Calculated properties

tetragonal Mo₄WRu₃ (space group I4/mmm), constrained to the Ta₄WRu₃ lattice | HSEsol | calculated E_gap: 0.00 eV
tetragonal MgTa₂Sn (space group P4/mmm), constrained to the MgZr₂Sn lattice | SCAN | calculated E_gap: 0.00 eV
rhombohedral BaPdO₃ (space group R3̄) | DFT (LDA) | calculated E_gap: 0.67 eV
tetragonal CrMoCo₈ (space group P4/m) | DFT (r2SCAN) (remark: doubtful) | calculated E_gap: 0.00 eV